{"formula": "Li5Ir2PdPt2", "sg": "P-6m2", "case": "wavelength: 633, thickness: 10", "xc": "r2SCAN+rVV10", "lowest of the three principal plasma energies [eV]": 0.40, "second-highest principal plasma energy divided by the highest": 1, "reflectance at 633 nm [%]": 52, "−ε1/ε2 at 633 nm": 0.16, "perceptual lightness L*": 78, "CIE a*": 0.00}
{"formula": "tetragonal CsHfIO6", "sg": "P4122", "xc": "r2SCAN+rVV10", "remark": "without LO-TO splitting", "highest-frequency Γ mode without LO–TO splitting [cm^-1]": 916}
{"formula": "Cs3AgO", "sg": "P63/mmc", "xc": "r2SCAN+rVV10", "heat of formation [eV per atom]": -0.70}
{"formula": "trigonal KSnGeH", "sg": "P3m1", "xc": "r2SCAN with independent particles and r2SCAN's gap, at long wavelengths", "independent-particle birefringence Δn in the long-wavelength limit": 0.978, "long-wavelength refractive index (IPA)": 3.22}
{"formula": "IrPS", "sg": "P213", "xc": "DFT (r2SCAN)", "r2SCAN high-frequency relative permittivity": 12.96}
{"formula": "orthorhombic LuNiGa4", "sg": "Cmcm", "case": "element: Ni", "xc": "r2SCAN, harmonic", "min ω_opt(Γ) (r2SCAN, < 0 if imaginary) [cm^-1]": 58, "r2SCAN frequency of the highest-lying Γ phonon before the LO-TO correction [cm^-1]": 281, "lowest phonon frequency at cell-doubling wave vectors from r2SCAN (negative values denote imaginary modes) [cm^-1]": 38, "r2SCAN most negative phonon frequency (0 if no imaginary modes) [cm^-1]": 0, "upper limit of the r2SCAN phonon spectrum [cm^-1]": 281, "mean phonon wavenumber at the r²SCAN level [cm^-1]": 146}
{"formula": "orthorhombic PtGeTe", "sg": "Pca21", "case": "temperature: 600, bands: hse06, carriers: holes, doping: 19", "xc": "strained cells' stresses (r2SCAN+rVV10)", "P-wave modulus (AMSET input) [GPa]": 224}
{"formula": "monoclinic NH4SnF3", "sg": "Cm", "xc": "the Bethe-Salpeter equation (on r2SCAN's bands)", "BSE binding energy of the lowest singlet exciton [eV]": 1.582, "first bright exciton energy above S1 [meV]": 0.000, "E(first non-dark singlet) − E(S1) [meV]": 0.000, "total oscillator strength per unit volume of the lowest-energy bright exciton [per nm³]": 3.47, "lowest bright exciton oscillator strength for optimally polarised light [per nm³]": 10.4, "energy of the lowest singlet exciton relative to the lowest triplet [meV]": 1874.9}
{"formula": "orthorhombic YNiBeSi", "sg": "Cmcm", "xc": "DFT-PBEsol", "average volume per atom [A^3/atom]": 14.9}
{"formula": "tetragonal KNaBi2", "sg": "P4/mmm", "xc": "r2SCAN+rVV10, from the optical spectrum", "plasma frequency of the Drude term [eV]": 6.90}
{"formula": "orthorhombic LiZnIn", "sg": "Pmma", "xc": "DFT (r2SCAN)", "density ρ [g/cm³]": 5.78, "ΔE vs. competing phases [meV/atom]": 58, "cohesive energy per atom [eV per atom]": 2.03, "density of states at the Fermi level [per eV per atom]": 0.26}
{"formula": "rhombohedral CsPbF3", "xc": "a switching path (energies and Berry phases in r2SCAN)", "theoretical polarization switching field [MV/cm]": 26.0}
{"formula": "2H-MoTe2", "sg": "P63/mmc", "xc": "HSE06 with spin-orbit coupling", "offset of the lowest direct bandgap above the fundamental bandgap (HSE06 hybrid functional with spin–orbit interaction) [eV]": 0.24, "decrease in the HSE06 bandgap on including SOC [eV]": 0.07}
{"formula": "tetragonal CaPt2Ge2", "sg": "P4/nmm", "xc": "DFT-PBEsol", "calculated band-gap energy [eV]": 0.00}
{"formula": "tetragonal Ba2CdSi2O7", "sg": "P-421m", "xc": "DFT (r2SCAN)", "density ρ [g/cm³]": 4.74, "ΔE vs. competing phases [meV/atom]": -13, "cohesive energy per atom [eV per atom]": 5.79}
{"formula": "rhombohedral ThRhH6", "sg": "R-3m", "xc": "DFT (r2SCAN)", "density ρ [g/cm³]": 8.16, "ΔE vs. competing phases [meV/atom]": -30, "cohesive energy per atom [eV per atom]": 3.59, "density of states at the Fermi level [per eV per atom]": 0.25}
{"formula": "MoInSi2", "sg": "P4/mmm", "xc": "r2SCAN+rVV10", "net transport spin polarization along the majority-spin direction [%]": 0.0, "root-mean-square band velocity at EF [10⁵ m/s]": 6.18, "smallest principal plasma frequency [eV]": 1.19, "ρ0λ [10⁻¹⁶ Ω m²]": 31.4, "resistivity–mean free path product along the most favorable axis [10⁻¹⁶ Ω m²]": 22.4, "ρλ along the worst axis [10⁻¹⁶ Ω m²]": 159.2}
{"formula": "orthorhombic SrGeSb", "sg": "Cmcm", "xc": "DFT (r2SCAN)", "heat of formation [eV per atom]": -0.60}
{"formula": "tetragonal Hf2Hg", "sg": "I4/mmm", "xc": "isotropic Eliashberg theory in PBEsol", "superconducting critical temperature Tc from the isotropic Eliashberg equations [K]": 3.7}
{"formula": "tetragonal AcSbO", "sg": "P4/nmm", "xc": "r2SCAN+rVV10", "heat of formation [eV per atom]": -2.45}
{"formula": "orthorhombic AgBiSeS", "sg": "Pmn21", "xc": "r2SCAN+D4", "ΔE vs. competing phases [meV/atom]": 37}
{"formula": "orthorhombic Nb2O4(TeO3)", "sg": "P212121", "xc": "r2SCAN+D4", "heat of formation [eV per atom]": -2.33}
{"formula": "trigonal SbAsTe3", "sg": "P-3m1", "xc": "optB86b-vdW", "heat of formation [eV per atom]": -0.04}
{"formula": "orthorhombic LiBO2", "sg": "Pnma", "xc": "DFT (r2SCAN)", "density ρ [g/cm³]": 2.16, "ΔE vs. competing phases [meV/atom]": 22, "cohesive energy per atom [eV per atom]": 5.90, "experimental value": "LiBO2 (P21/c): density 2.18 g/cm³"}